Calculated properties

the indium phosphide InP in P-6m2 was studied in DFT-PBE, where its N(E) within ~0.2 eV of E_F equals 0.495 states/eV per atom, its average electron speed at the Fermi level equals 8.326 10⁵ m/s, its modulus of rigidity (Hill average) equals 21.35 GPa, its aggregate Young's modulus Y (VRH) equals 57.57 GPa, its relative energy vs. the sphalerite-type polymorph equals 404.9 meV/atom and its Poisson's ratio from the Hill-averaged bulk and shear moduli equals 0.348. Experimentally, InP (F-43m) has a shear modulus of 34 GPa and a Young's modulus of 95 GPa (polycrystal). Experimentally, InP (zincblende, F-43m) has a Poisson's ratio of 0.37 (single crystal, 300 K, stress and strain within (111) plane, derived from measured elastic constants, ultrasound velocity).

Within DFT-PBE, Mn3Ir in P63/mmc (-0.75% uniaxial strain along [1-100]) is found to have a N(E) within ~0.2 eV of E_F of 1.109 states/eV per atom, a strain energy of 0.775 meV/atom and a uniaxial stress (tension positive) of -2.909 GPa.

Within DFT-PBEsol, ordered Hf0.5Ti0.5N in P4/mmm is found to have a N(E) within ~0.2 eV of E_F of 0.393 states/eV per atom and an average electron speed at the Fermi level of 7.633 10⁵ m/s.

ordered W0.5Mo0.5N in Pmm2 was studied in DFT (LDA), where its N(E) within ~0.2 eV of E_F equals 0.532 states/eV per atom and its average electron speed at the Fermi level equals 5.344 10⁵ m/s.

Within DFT-PBE, ordered Ga0.5Al0.5 in R-3m (+1.5% shear, axes [1-100] and [0001]) is found to have a N(E) within ~0.2 eV of E_F of 0.409 states/eV per atom, an average electron speed at the Fermi level of 14.17 10⁵ m/s, a strain energy of 0.182 meV/atom and a shear stress of 0.170 GPa.

SiSI2 in C2/m was studied in DFT (LDA), where its N(E) within ~0.2 eV of E_F equals 0.430 states/eV per atom.

the platinum nickel silicide PtNi3Si4 in Pm (ε_biax = -0.75% in the (001) plane) was studied in DFT-r2SCAN, where its N(E) within ~0.2 eV of E_F equals 0.268 states/eV per atom, its strain energy equals 1.521 meV/atom and its mean biaxial stress (tension positive) equals -2.491 GPa.

the lanthanum ruthenium iron silicide La2RuFeSi2 in P-4m2 was studied in DFT-PBEsol, where its N(E) within ~0.2 eV of E_F equals 0.821 states/eV per atom.

the hafnium nickel silicide HfNi2Si2 in I4/mmm ([001] axis strained uniaxially by +1%) was studied in DFT-r2SCAN, where its N(E) within ~0.2 eV of E_F equals 0.504 states/eV per atom.

the cesium molybdenum fluoride CsMoF3 in Pm-3m was studied in DFT-PBE, where its N(E) within ~0.2 eV of E_F equals 1.064 states/eV per atom.

Within DFT-PBEsol, the manganese niobium phosphide MnNbP2 in P-3m1 is found to have a N(E) within ~0.2 eV of E_F of 0.578 states/eV per atom, an average electron speed at the Fermi level of 3.026 10⁵ m/s, a spin polarization near the Fermi level of -10.75 % and a maximum local spin moment of 1.977 μB.

intermetallic La2AuZn in P4/mmm was studied in DFT-PBEsol, where its N(E) within ~0.2 eV of E_F equals 0.940 states/eV per atom and its average electron speed at the Fermi level equals 3.363 10⁵ m/s.

BP in P-6m2 was studied in WC, where its N(E) within ~0.2 eV of E_F equals 0.303 states/eV per atom, its average electron speed at the Fermi level equals 14.93 10⁵ m/s and its E − E_WZ equals 1243 meV/atom.

Within DFT-PBEsol, the hafnium ruthenium vanadium nitride HfRuVN3 in I4mm is found to have a N(E) within ~0.2 eV of E_F of 0.750 states/eV per atom, a spin polarization near the Fermi level of 35.67 % and a maximum local spin moment of 0.554 μB.

Sc2AlP3 in P-6m2 (on the lattice of Sc2AlAs3) was studied in DFT (LDA), where its N(E) within ~0.2 eV of E_F equals 0.192 states/eV per atom.

Within revTPSS, NiHgZn2 in P4/mmm is found to have a N(E) within ~0.2 eV of E_F of 0.364 states/eV per atom.

Within DFT-PBE, the barium hafnium vanadium oxide Ba2HfVO6 in P4/mmm (lattice parameters set to Ba2TiVO6 values) is found to have a N(E) within ~0.2 eV of E_F of 0.235 states/eV per atom, a spin polarization near the Fermi level of 98.87 % and a maximum local spin moment of 0.931 μB.

Within DFT-PBEsol, intermetallic AgAu3InBi in P-6m2 is found to have a N(E) within ~0.2 eV of E_F of 0.362 states/eV per atom.

Within DFT-PBEsol, Fe2Pt3Mn3 in P4mm (remark: doubtful) is found to have a N(E) within ~0.2 eV of E_F of 1.082 states/eV per atom, a spin polarization near the Fermi level of -11.64 % and a maximum local spin moment of 2.618 μB.

intermetallic Ti2Ru4RhAl3 in P4mm (ε_biax = -0.75% in the (110) plane) was studied in SCAN, where its N(E) within ~0.2 eV of E_F equals 0.453 states/eV per atom.

Within r2SCAN+rVV10, SnWTe4 in P3m1 is found to have a N(E) within ~0.2 eV of E_F of 0.473 states/eV per atom.

Within DFT-PBEsol, intermetallic RuFe2Pd in P4/mmm (remark: not the ground state) is found to have a N(E) within ~0.2 eV of E_F of 1.540 states/eV per atom, a spin polarization near the Fermi level of -28.64 % and a maximum local spin moment of 2.992 μB.

Within DFT (LDA), Ni2GeSi in Pmc21 (-1.5% uniaxial strain along [010]) is found to have a N(E) within ~0.2 eV of E_F of 0.259 states/eV per atom.

Ge2Si2Ti3V in Pmmm (under 12 GPa) was studied in DFT-r2SCAN, where its N(E) within ~0.2 eV of E_F equals 0.552 states/eV per atom.